DFT results

rev-vdW-DF2//r²SCAN+rVV10 run on chlorine-terminated rutile TiO₂ (110) facet with 2.6 bridging and 2.6 singly coordinated Cl per nm², etch step *TiCl + HCl(g) → *TiCl-Cl + H (on 1 O) (HCl splitting its H-Cl bond), 1.15 nm² cell (remark: not checked against measurements; a higher saddle may lie on the way; includes the strain of a crowded layer; sensitive to the slab's thickness; the saddle covers only a later part of the step) finished: activation energy from the adsorbed state = 0.08 eV, transition state energy with respect to the separated reactants = -0.47 eV, effective activation energy E_a,eff (largest uphill climb from any state to a later one) = 0.08 eV
r²SCAN+rVV10 run on (2×1)-reconstructed Si(100) carrying one H on every dimer atom, etch step (*Si)2(*SiH)SiF + H2O(g) → (*Si)(*SiH)SiF(OH) + *SiH (H2O breaking the Si-Si back bond), 1.18 nm² cell (remark: this method missed its lab check on barriers) finished: activation energy from the adsorbed state = 1.40 eV, transition state energy with respect to the separated reactants = 1.05 eV, reverse barrier = 1.49 eV, effective activation energy E_a,eff (largest uphill climb from any state to a later one) = 1.40 eV
rev-vdW-DF2//r²SCAN+rVV10 run on clean Si₀.₅Ge₀.₅(001)-(2×1), reaction SiH3CH3(g) → SiH2CH3* + H* (dissociative adsorption) at the two atoms of one dimer (bare Si and bare Si), 2.46 nm² cell (remark: r2SCAN+rVV10 missed its lab check on barriers; one random arrangement of the alloy) finished: activation energy from the adsorbed state = 0.33 eV, E_TS relative to separated reactants = -0.09 eV, reverse barrier = 1.89 eV, maximum uphill energy along the reaction pathway, from any state to any later one = 0.33 eV
r²SCAN+rVV10 run on amorphous Al₂O₃ with 7.2 OH/nm², reaction O-[C4H12NSi]* + Mo(NtBu)2(NMe2)2 → O-Mo(NtBu)2(NMe2)* + [C4H12NSi]NMe2 (Mo(NtBu)2(NMe2)2 = bis(tert-butylimido)bis(dimethylamido)molybdenum) at a full inhibitor layer of bis(dimethylamino)dimethylsilane (bound by SiMe2(NMe2)2 + H* → SiC4H12N* + C2H7N; 1.8 per nm²), less one molecule per cell,, 1.11 nm² cell (remark: not checked against measurements; an unconfirmed saddle; crowded by its periodic images; one patch of a glass that a learned potential made; other bonds change too; the slab has a lower form) finished: activation barrier from the adsorbed state = 1.60 eV